Compound, Symmetry, Theory, Remark, ΔHf [eV/atom]
tetragonal In₂S₂Se, "I4₁md, tetragonal", DFT (r2SCAN), -, -0.71
monoclinic Ca₄AlCo₃O₁₀, "Cm, monoclinic", hybrid DFT (HSE06), doubtful: it includes the strain energy of another functional's geometry, -2.33
monoclinic Ca₄MnFeN₄, "Cm, monoclinic", MACE-MPA-0 (machine-learned potential), not the ground state, -0.80
Zr3S5Se, Cm, rVV10, -, -1.64
KMgZnBO3Br2, R3, mBEEF, -, -2.28
Ta2Pt2In, I4/mmm, DFT (PBEsol), -, -0.43
monoclinic SnPbSi₄C₂Ge₄, "Cm, monoclinic", GAM, doubtful: it includes the strain energy of another functional's geometry, 0.44
rhombohedral Ba₄MgSe₅, "R-3m, rhombohedral", mBEEF, doubtful: it includes the strain energy of another functional's geometry, -2.05
orthorhombic Hf₂ZrTiN₄, "Pmmm, orthorhombic", MACE-MPA-0 (machine-learned potential), -, -1.77
rhombohedral KSnSb, "R3m, rhombohedral", DFT (LDA), -, -0.36
HIrS2, P3m1, RPA@r2SCAN, -, -0.35
monoclinic Hf₂TiS₂Se₄, "C2/m, monoclinic", r2SCAN+D3(BJ), -, -1.57
hexagonal TaWInC, "P-6m2, hexagonal", rev-vdW-DF2, -, -0.13
IrAgCu2, Pmm2, PET-OMAD-S (machine-learned potential), -, 0.26
orthorhombic TaMoAu₂, "Cmmm, orthorhombic", MS-B86bl, -, 0.02
rhombohedral MgHgZn₃Se₅, "R3m, rhombohedral", r2SCAN+D3(BJ), doubtful: it includes the strain energy of another functional's geometry, -0.81
trigonal AgHgBiF₆, "P3, trigonal", AM05, doubtful: it includes the strain energy of another functional's geometry, -1.67
cubic CdO₂, "Pa-3, cubic", DFT (PBEsol), -, -0.57
trigonal GaInAl₂O₆, "P-3m1, trigonal", hybrid DFT (HSE06), -, -2.41
orthorhombic Zr₂TaN₃, "Immm, orthorhombic", DFT (r2SCAN), -, -1.62
cubic LuZr₃N₄, "Pm-3m, cubic", WC, -, -1.95
HfAu4, I4/m, AM05, doubtful: it includes the strain energy of another functional's geometry, -0.44
trigonal SrIr₂O₆, "P-31m, trigonal", SevenNet-0 (machine-learned potential), -, -1.31
tetragonal CuGa₃As₂Se₂, "P-4m2, tetragonal", rev-vdW-DF2, -, -0.38
cubic IrAsTe, "P2₁3, cubic", WC, doubtful: it includes the strain energy of another functional's geometry, -0.42
triclinic KNaCdSiS₂Se₂, "P1, triclinic", r2SCAN+D3(BJ), -, -1.05
tetragonal CrCo₅, "P4/mmm, tetragonal", DFT (PBEsol), -, 0.05
cubic LiHfPtIn, "F-43m, cubic", MACE-MPA-0 (machine-learned potential), -, -0.72
cubic CoN, "F-43m, cubic", DFT (r2SCAN), doubtful, 0.12
La2YScO6, P-6m2, DFT (LDA), doubtful: it includes the strain energy of another functional's geometry, -3.56
monoclinic BiSbSe₃, "P2/m, monoclinic", PET-MAD-S 1.6+D3(BJ) (machine-learned potential), -, -0.37
cubic InPd₂Cu, "Fm-3m, cubic", TPSS, doubtful: it includes the strain energy of another functional's geometry, -0.40